{"compound": "BeGeAs2", "space_group": "I-42d", "system": "(101) surface, ending in half a plane of As over Be", "method": "DFT (r2SCAN)", "surface energy [J/m2]": 1.1}
{"compound": "Sc5SiTe4", "space_group": "I4/m", "system": "(001) surface, ending in Sc5SiTe4 over Sc5SiTe4", "method": "DFT (r2SCAN)", "surface energy [J/m2]": 0.5}
{"compound": "Ni5Sb2", "space_group": "C2/m", "system": "(20-1) surface, ending in NiSb over Ni3Sb", "method": "DFT (r2SCAN)", "surface energy [J/m2]": 1.1}
{"compound": "SrZn2Ge2", "space_group": "I4/mmm, no. 139", "system": "(001) facet, terminated by half a layer of Sr over Ge", "method": "DFT (r2SCAN)", "surface energy [J/m2]": 0.8}
{"compound": "NbNiGe", "space_group": "Pnma, no. 62", "system": "(100) facet, terminated by Nb over Ni", "method": "DFT (r2SCAN)", "surface energy [J/m2]": 2.6}
{"compound": "monoclinic fergusonite LuNbO4", "system": "(11-1) facet, terminated by O over Lu", "method": "DFT (r2SCAN)", "surface energy [J/m2]": 1.3}
{"compound": "TaS4", "space_group": "C2/c, no. 15", "system": "(10-1) facet, terminated by S over 2 S and S", "method": "r2SCAN+rVV10", "surface energy [J/m2]": 0.2}
{"compound": "Sc2Pt2In", "space_group": "P4/mbm, no. 127", "system": "(100) facet, terminated by half a layer of In over Pt", "method": "DFT (r2SCAN)", "surface energy [J/m2]": 1.5}
{"compound": "monazite LaPO4", "system": "(011) facet, terminated by O over O and La", "method": "DFT (r2SCAN)", "surface energy [J/m2]": 0.6}
{"compound": "Zr2TiZn3", "space_group": "P4/mmm", "system": "(101) surface, ending in Zn over Zr", "method": "DFT (r2SCAN)", "surface energy [J/m2]": 2.1}
{"compound": "Ba6Mg7F26", "space_group": "Immm, no. 71", "system": "(123) facet, terminated by half a layer of F over F, 2 F, F, half a layer of F and MgF5", "method": "DFT (r2SCAN)", "surface energy [J/m2]": 0.7}
{"compound": "GaP3O9", "space_group": "P21/c, no. 14", "system": "(010) facet, terminated by O over PO", "method": "DFT (r2SCAN)", "surface energy [J/m2]": 0.4}
{"compound": "SrCuSF", "space_group": "P4/nmm, no. 129", "system": "(101) facet, terminated by Sr over CuF", "method": "DFT (r2SCAN)", "surface energy [J/m2]": 0.7}
{"compound": "α-Ag3VO4", "system": "(31-2) facet, terminated by O over 2 O", "method": "DFT (r2SCAN)", "surface energy [J/m2]": 0.5}
{"compound": "CuAu3", "space_group": "Pm-3m", "system": "(111) surface, ending in CuAu3 over CuAu3", "method": "DFT (r2SCAN)", "surface energy [J/m2]": 1.0}
{"compound": "NbFe6Al5", "space_group": "Immm, no. 71", "system": "(001) facet, terminated by Fe2Al2 over NbFe2Al", "method": "DFT (r2SCAN)", "surface energy [J/m2]": 1.8}
{"compound": "luzonite Ga0.75Al0.25As", "space_group": "P-43m, no. 215", "system": "(100) facet, terminated by half a layer of Ga over 2 As", "method": "DFT (r2SCAN)", "surface energy [J/m2]": 1.0}
{"compound": "VF4", "space_group": "P21/c", "system": "(100) surface, ending in F over F and V", "method": "r2SCAN+U+rVV10", "surface energy [J/m2]": 0.1}
{"compound": "K2Mo2O7", "space_group": "P-1, no. 2", "system": "(100) facet, terminated by O over O", "method": "DFT (r2SCAN)", "surface energy [J/m2]": 0.3}
{"compound": "K2PtTe2", "space_group": "Immm, no. 71", "system": "(011) facet, terminated by K over Te", "method": "r2SCAN+rVV10", "surface energy [J/m2]": 0.3}
{"compound": "NiAs-type NiTe", "space_group": "P63/mmc", "system": "(10-11) surface, ending in half a plane of Ni over Te", "method": "DFT (r2SCAN)", "surface energy [J/m2]": 0.3}
{"compound": "La3Cu", "space_group": "Cmcm, no. 63", "system": "(001) facet, terminated by La over LaCu", "method": "DFT (r2SCAN)", "surface energy [J/m2]": 0.9}
{"compound": "NaCl-type CsH", "system": "(111) facet, terminated by half a layer of Cs over H", "method": "r2SCAN+rVV10", "surface energy [J/m2]": 0.4}
{"compound": "C4H8Li2O8", "space_group": "P-1, no. 2", "system": "(012) facet, terminated by CHO2 over LiC2H3O", "method": "r2SCAN+rVV10", "surface energy [J/m2]": 0.7}